Calculated properties

HfSn3S6Se2, 2D slab by WC (remark: doubtful: it includes the strain energy of another functional's geometry) => energy of mixing from Sn2S3Se and Hf2S3Se as such sheets 45.89 meV/atom
HfSnS3Se, 2D slab by MACE-MPA-0 (machine-learned potential) => energy of mixing from Sn2S3Se and Hf2S3Se as such sheets 48.00 meV/atom